{"formula": "low-cristobalite SiO2(101) (single-silanol coverage: 4.9 nm⁻²)", "case": "band of the symmetric C-H stretch of CH2 bonded to C and Zn (one mode per cell) at the reacting site after the step O-SiMe3* + ZnEt2 → O-ZnEt* + SiMe3Et (earlier: SiMe3(NMe2) binds at O-H and loses NMe2 as HNMe2), 1.6 nm² cell", "xc": "DFT (PBEsol)", "remark": "such values missed their lab check in r2SCAN+rVV10; the product may have lower forms", "ν̃_harm [cm⁻¹]": 2925}